Crystal; Space group; Theory; Remark; Result
silver bismuth oxide (Ag5Bi2O6); P-31m; r2SCAN meta-GGA; -; "distance between the nearest silver and oxygen atoms 2.09 angstrom; distance between the nearest bismuth and oxygen atoms 2.30 angstrom"
Y5Mg4Al intermetallic; P4/mmm; r2SCAN meta-GGA; metallic, and in good metals electrons carry most of the heat; "ratio of bulk to shear moduli (K/G) 1.59; P-wave velocity VP 4.98 km s⁻¹; S-wave velocity VS 2.91 km s⁻¹; Debye velocity 3.23 km s⁻¹; Debye temperature 321 K; theoretical minimum κL 0.67 W/(m K)"